Formula, Case, Functional, Remark, Mean static electronic polarizability [Å³]
gaseous Co(MeCp)(C4H6), name: (butadiene)(methylcyclopentadienyl)cobalt, ωB97M-V without VV10//ωB97X-D3(BJ), not checked against measurements, 20.2